{"formula": "a-InGaZnO (In:Ga:Zn = 1:1:4)", "case": "In atom (neighbours O at 2.08, 2.11, 2.12, 2.14 and 2.18 Å; nearest metal Zn at 3.01 Å; 4.72 Å from the defect) at an O vacancy (charge +1; the missing O was bonded to 4 Zn; nearest metals Zn at 1.9 Å, Zn at 1.9 Å, Zn at 2.7 Å, Zn at 2.7 Å and Zn at 3.4 Å)", "xc": "LAK on r2SCAN geometries", "remark": "not checked against measurements; a learned potential made the glass; it may ionize in a larger cell; the isotropic part lacks core polarization; this form is never the stable one in HSE06", "isotropic hyperfine parameter a for In-115 [MHz]": 51.5, "weakest principal hyperfine coupling to the indium-115 nucleus [MHz]": 50.3, "intermediate-magnitude principal value of the ¹¹⁵In hyperfine tensor [MHz]": 51.3, "¹¹⁵In hyperfine coupling tensor principal component (largest in magnitude) [MHz]": 52.8}
{"formula": "a-InGaZnO (In:Ga:Zn = 3:2:1)", "case": "metal with the most spin at an O vacancy (charge +1)", "xc": "LAK on r2SCAN geometries", "remark": "not checked against measurements; a learned potential made the glass; the isotropic part lacks core polarization; such forms are almost never the stable ones; most sites may ionize in a larger cell", "isotropic ¹¹⁵In hyperfine coupling (mean over 8 sites where that is In) [MHz]": 2960, "¹¹⁵In isotropic hyperfine constant A_iso (lowest of the 8 sites at which that atom is In) [MHz]": 1633, "¹¹⁵In contact hyperfine constant (max over sites where that atom is In, N = 8) [MHz]": 4605, "scatter (1σ) of the isotropic ¹¹⁵In hyperfine coupling (over 8 sites where that is In) [MHz]": 978, "isotropic ¹¹⁵In hyperfine coupling (mean over the 5 sites where it's bonded to 4 O) [MHz]": 2809, "isotropic ¹¹⁵In hyperfine coupling (mean over the 3 sites where it's bonded to 5 O) [MHz]": 3211}
{"formula": "a-InGaZnO (In:Ga:Zn = 2:1:3)", "case": "In atom (neighbours O at 2.13, 2.14, 2.18 and 2.20 Å; nearest metal Zn at 3.16 Å; 2.08 Å from the defect) with the most spin in its sphere at an O vacancy (charge +1; the missing O was bonded to 2 In and 2 Zn; nearest metals Zn at 2.0 Å, In at 2.1 Å, In at 2.4 Å, Zn at 2.8 Å and In at 3.4 Å)", "xc": "r²SCAN", "remark": "not checked against measurements; a learned potential made the glass; it may ionize in a larger cell; this method's Ga and In couplings were 30 to 70% too small in two measured radicals; the isotropic part lacks core polarization; this form is never the stable one in HSE06", "isotropic hyperfine parameter a for In-115 [MHz]": 3833, "weakest principal hyperfine coupling to the indium-115 nucleus [MHz]": 3774, "intermediate-magnitude principal value of the ¹¹⁵In hyperfine tensor [MHz]": 3776, "¹¹⁵In hyperfine coupling tensor principal component (largest in magnitude) [MHz]": 3950}
{"formula": "amorphous ternary oxide containing indium and zinc in a mole ratio of 1 to 1", "case": "In atom (neighbours O at 2.09, 2.11, 2.18 and 2.53 Å; nearest metal Zn at 3.16 Å; 2.14 Å from the defect) with the most spin in its sphere at an O vacancy (charge +1; the missing O was bonded to 3 In and 1 Zn; nearest metals In at 2.1 Å, In at 2.5 Å, Zn at 2.6 Å, In at 2.9 Å and Zn at 3.4 Å)", "xc": "HSE06 on r2SCAN geometries", "remark": "not checked against measurements; a learned potential made the glass; it may ionize in a larger cell; this method's Ga and In couplings were 30 to 70% too small in two measured radicals; the isotropic part lacks core polarization; this form is never the stable one in HSE06", "isotropic hyperfine parameter a for In-115 [MHz]": 4307, "weakest principal hyperfine coupling to the indium-115 nucleus [MHz]": 4227, "intermediate-magnitude principal value of the ¹¹⁵In hyperfine tensor [MHz]": 4232, "¹¹⁵In hyperfine coupling tensor principal component (largest in magnitude) [MHz]": 4463}
{"formula": "a-InGaZnO (In:Ga:Zn = 3:1:1)", "case": "In atom (neighbours O at 2.05, 2.11, 2.14, 2.15 and 2.38 Å; nearest metal In at 3.25 Å; 5.52 Å from the defect) at an O vacancy (charge +1; the missing O was bonded to 4 In; nearest metals In at 2.2 Å, In at 2.2 Å, In at 2.3 Å, In at 2.3 Å and Ga at 3.8 Å)", "xc": "r²SCAN", "remark": "not checked against measurements; a learned potential made the glass; it may ionize in a larger cell; this method's Ga and In couplings were 30 to 70% too small in two measured radicals; the isotropic part lacks core polarization; this form is never the stable one in HSE06", "isotropic hyperfine parameter a for In-115 [MHz]": 83.0, "weakest principal hyperfine coupling to the indium-115 nucleus [MHz]": 81.0, "intermediate-magnitude principal value of the ¹¹⁵In hyperfine tensor [MHz]": 81.1, "¹¹⁵In hyperfine coupling tensor principal component (largest in magnitude) [MHz]": 86.9}
{"formula": "low-density amorphous InGaZnO4 (5.53 g/cm³)", "case": "In atom (neighbours O at 2.06, 2.13, 2.18, 2.21, 2.22 and 2.33 Å; nearest metal Ga at 3.02 Å; 3.66 Å from the defect) at an O vacancy holding one H (charge 0; as H on metal; the missing O was bonded to 3 In and 1 Ga; nearest metals Ga at 1.9 Å, In at 2.6 Å, In at 2.6 Å, In at 3.2 Å and Ga at 3.2 Å)", "xc": "HSE06 on r2SCAN geometries", "remark": "not checked against measurements; a learned potential made the glass; this method's Ga and In couplings were 30 to 70% too small in two measured radicals; the isotropic part lacks core polarization; this form is never the stable one in HSE06", "isotropic hyperfine parameter a for In-115 [MHz]": 19.4, "weakest principal hyperfine coupling to the indium-115 nucleus [MHz]": 17.1, "intermediate-magnitude principal value of the ¹¹⁵In hyperfine tensor [MHz]": 17.5, "¹¹⁵In hyperfine coupling tensor principal component (largest in magnitude) [MHz]": 23.6}
{"formula": "amorphous In-Ga oxide (In:Ga = 2:1)", "case": "In atom (neighbours O at 2.16, 2.16, 2.20, 2.23, 2.27 and 2.27 Å; nearest metal In at 3.12 Å; 5.22 Å from the defect) at an O vacancy (charge +1; the missing O was bonded to 4 In; nearest metals In at 2.1 Å, In at 2.1 Å, In at 2.4 Å, In at 2.4 Å and Ga at 3.8 Å)", "xc": "HSE06 on r2SCAN geometries", "remark": "not checked against measurements; a learned potential made the glass; it may ionize in a larger cell; this method's Ga and In couplings were 30 to 70% too small in two measured radicals; the isotropic part lacks core polarization", "isotropic hyperfine parameter a for In-115 [MHz]": 54.1, "weakest principal hyperfine coupling to the indium-115 nucleus [MHz]": 52.7, "intermediate-magnitude principal value of the ¹¹⁵In hyperfine tensor [MHz]": 52.9, "¹¹⁵In hyperfine coupling tensor principal component (largest in magnitude) [MHz]": 56.6}
{"formula": "amorphous In-Ga-Zn oxide (In:Ga:Zn = 1:1:2)", "case": "In atom (neighbours O at 2.10, 2.16, 2.17, 2.18, 2.23 and 2.30 Å; nearest metal Zn at 3.11 Å; 3.36 Å from the defect) at interstitial H (charge 0; as H on metal; nearest metals Zn at 1.7 Å, In at 1.8 Å, Zn at 2.7 Å, Ga at 3.3 Å and In at 3.4 Å)", "xc": "LAK on r2SCAN geometries", "remark": "a learned potential made the glass; the structure isn't a minimum in HSE06; the isotropic part lacks core polarization; this form is never the stable one in HSE06", "isotropic hyperfine parameter a for In-115 [MHz]": -80.9, "weakest principal hyperfine coupling to the indium-115 nucleus [MHz]": -79.7, "intermediate-magnitude principal value of the ¹¹⁵In hyperfine tensor [MHz]": -81.1, "¹¹⁵In hyperfine coupling tensor principal component (largest in magnitude) [MHz]": -81.9}